| Crystal | Symmetry | Theory | Permittivity at 633 nm (ε1) | Permittivity at 633 nm (ε2) |
|---|---|---|---|---|
| Y2Pd9Zn | P4/mmm, No. 123 | DFT-r2SCAN | 8.2 | 17 |